1. hydroxylated α-cristobalite SiO$_{2}$(101) (single silanols, 4.9 OH/nm²), band of the Si-O stretch of OH bonded to Hf and Si (one mode per cell) at the reacting site before the step O-HfBr3* + NH3 → O-HfBr2(NH2)* + HBr (earlier: HfBr4 binds at O-H and loses Br as HBr), supercell cross-section 1.6 nm²: r²SCAN+rVV10 bond length averaged over the stretching bonds 1.677 Å, k$_{∥}$ (Cartesian, interatomic, along the bond) 18.4 eV/Å²